DFT results

Q: What does DFT (r2SCAN) give for near-interfacial V_O defect with one S atom added, a-La2O3 on a-SiO2 (within non-crystalline La2O3, 1.8 Å from interface no. 1) (remark: one site in one model; a metastable level in HSE06; the glass itself may hold the carrier; the defect moves or rebonds away from this site; includes a wider rearrangement of the stack; its depth differs with its charge; the same calculation in HSE06 missed its lab check)?
A: The (+1/0) charge transition level above the VBM of amorphous La2O3 is 0.76 eV.

Task: estimate the one-shot HSE06 on r²SCAN+rVV10 orbitals and geometries result for a free-standing (100) slab of polar orthorhombic (Pca21) HfO2 with 4 cation layers (c-axis polarization, 2 H2O added to each side of the slab, in-plane cell area 25 Å²) (remark: not checked against measurements; sensitive to the arrangement of H; the k-mesh can miss a band edge).
Answer: mean electron affinity of the two faces 0.79 eV

Q: What does DFT (r2SCAN) give for Si self-diffusion along the Σ5 (310)[001] symmetric tilt grain boundary in diamond-cubic Si (charge 0) (remark: not checked against measurements)?
A: The activation energy Q for diffusion parallel to [001], incl. any defect formation is 3.38 eV and the activation energy Q for diffusion parallel to [1-30], incl. any defect formation is 3.30 eV.

Q: What does r²SCAN on HSE06 geometries give for Os at the Ti position (Os_{Ti}) in antiferrodistortive strontium titanate (charge +3, spin 1/2, about C1 symmetry, nucleus: O with 2 Ti at 1.89 to 2.02 Å and 4 Sr at 2.74 to 2.78 Å, 4.35 Å from the atom with the most spin) (remark: some of the distortion may be the host's own)?
A: The e²qQ/h for ¹⁷O is -0.77 MHz and the atomic spin population (Voronoi partitioning) is 0.008 electrons.

Q: What does RPBE on r²SCAN geometries give for vacancy-mediated migration of Hf in cubic ScAl [No. 221] (Sc sublattice, paired with V_Sc, rich limits at the elemental references or the onset of spontaneous vacancy formation, other compounds not considered) (remark: the same calculation in r2SCAN missed its lab check; the whole cell distorts, so it may depend on the cell's size; diffusion in real samples may be far faster)?
A: The Ea for diffusion, equilibrium cv, Sc-rich is 2.47 eV and the Ea for diffusion, equilibrium cv, Al-rich is 1.60 eV.

Q: What does r²SCAN on r²SCAN+rVV10 geometries give for a C atom (in C8H25HfN4; bonded to 3 H and N; one of 8 alike) of reacted Hf(NMe2)4 (split into C6H18HfN3 (on O) and C2H7N (with H from the slab, with no bond to the surface)) on (10-10) surface of AlN with one OH group bound to each outermost aluminum atom and one hydrogen atom to each outermost nitrogen atom (surface concentration Γ = 1.08 nm⁻²) (remark: the surface is metastable, as it has a lower form; other products may be lower)?
A: The ground-state partial charge on C from Bader analysis is 0.41 e, the final-state partial charge on C from Bader analysis, including the charge of the core hole is -0.74 e, the extra electrons in the adsorbate's Bader volumes with the core hole relative to the ground state (overestimate of charge transfer) is 0.12 and the spread of the C 1s initial-state shifts across like atoms (highest minus lowest) is 0.70 eV.

Task: estimate the DFT (r2SCAN) result for the vacancy–H complex (V_{Si}–H_{i}) in 3C-silicon carbide [No. 216] (3C polytype, charge -1, C3v symmetry, local vibrational mode: the highest of 2, mainly a stretch of C-H).
Answer: single-mode anharmonic fundamental ν01 2861 cm^-1, first overtone ν02 (anharmonic) 5571 cm^-1, anharmonic fundamental wavenumber with deuterium substituted for hydrogen 2126 cm^-1, anharmonic H/D frequency ratio 1.345 and relative anharmonic shift from the harmonic wavenumber -4.8 %

Task: estimate the DFT (r2SCAN) result for an isolated [100] nanowire with a diameter of 0.63 nm, made of tetragonal Pt2Si (diplatinum silicide) [No. 139] (8 atoms per unit cell, composition Pt5Si3) (remark: partly reconstructed from the ideal cut).
Answer: average change in bond distances from the unrelaxed bulk cut to the optimized geometry -2.4 % and greatest width of the nanowire between atomic centres 4.9 angstrom

Q: What does hybrid DFT (HSE06) give for an O vacancy close to the o-HfO2(100)/a-Al2O3 heterointerface (site in the amorphous Al2O3 film, 0.1 Å off interface 2, bonds to 2 aluminum and 2 hafnium) (remark: one site in one model; the glass itself may hold the carrier; this method missed its lab check)?
A: The (-1/-2) charge transition level above the VBM of amorphous Al2O3 is 4.98 eV and the thermodynamic transition level (-1/-2), energy below the conduction band minimum of amorphous Al2O3 is 0.46 eV.

Q: What does DFT (r2SCAN) give for a free-standing (010) slab, 0.97 nm thick, of orthorhombic HfSi2 (hafnium disilicide) [No. 63] (6-atomic-layer slab, Si-terminated on both sides, unrelaxed spacing of 2.10 Å to the subsurface Hf layer) (remark: not checked against measurements)?
A: The energy ΔE above the bulk crystal at T = 0 K with diamond-phase Si as the reservoir for atoms in excess of stoichiometry is 0.426 eV/atom and the nominal-area surface energy γ (0 K, excess atoms at the chemical potential of bulk Si in the diamond structure) is 2.05 J m⁻².

Q: What does DFT-PBEsol give for Zr randomly substituted for Si in orthorhombic NiSi (nickel monosilicide) [No. 62] (6% of Si sites, equivalent to 3.1 per 100 total lattice sites) (remark: many defects may have changed form on relaxing)?
A: The DOS at EF is 0.30 states/(eV atom).

Q: What does RPBE at r²SCAN's lattice give for P at the S position (P_{S}) in zinc blende ZnS (charge 0, D2d but nearly Td symmetry) (remark: the cell may be too small; may depend on the cell's size and k-points)?
A: The mean P–Zn distance (defect P to 4 Zn neighbours) is 2.309 angstrom.

Task: estimate the optB88-vdW on rev-vdW-DF2 geometries result for an ordered monolayer of the carboxylic acid C9H18O2 (R-COOH → RCOO* + H*, R = octyl, H* on a surface anion) on bare (101)-oriented anatase TiO2 substrate (remark: this kind of calculation missed its lab check).
Answer: grafting density σ with minimum energy per molecule (σ = 2.58, 3.45 or 5.17) 3.45 molecules/nm²

Q: What does r²SCAN molecular dynamics give for the recoil ejection of Mg from the surface of (100) surface of MgO, initially bare, where 2.8 O per nm² are each replaced by 2 Cl (outward normal kick, Mg site with 1 Mg-O and 3 Mg-Cl bonds to the surface, 0.40 Å down from the uppermost atom, 1.41 nm² surface cell at 0 K) (remark: not checked against measurements)?
A: The outward E_kin of Mg after escape (estimate for 11.14 eV recoil) is 0.54 eV and the outward E_kin of Mg after escape (estimate for 14.07 eV recoil) is 3.58 eV.

Q: What does RPBE//rev-vdW-DF2 give for the reaction H2* → 2 H* on Si-terminated C54-TiSi2(111) precovered with 17.6 H per nm² (in-plane cell area 1.36 nm²) (remark: the layer has a lower arrangement that the search missed; the barrier may be too high, as the path starts above the reactants' lowest state; the surface itself rearranges; the layer rearranges into a higher form than its reference, and a lower one may exist; the search may have missed a lower arrangement of the layer; may include a further rebuilding of the surface; DFT didn't follow the whole path; it binds differently on the clean surface)?
A: The change in transition-state energy from the clean surface, with both energies relative to the gas is 0.30 eV.

Task: estimate the transition-state theory on HSE06-D3(BJ)//r²SCAN+rVV10 result for the reaction C2H5* + H* → C2H6(g) (recombinative desorption) at two top atoms that face each other across a trough (In-C2H5 and N-H) on InN (10-10) surface, otherwise clean (A = 1.61 nm² per surface cell) (remark: r2SCAN+rVV10 missed its lab check on barriers).
Answer: log10 of the rate constant in s⁻¹ from the start of the path at 400 °C 1.1, log10 of the rate constant in s⁻¹ from the start of the path at 550 °C 3.2 and log10 of the rate constant in s⁻¹ from the start of the path at 700 °C 4.7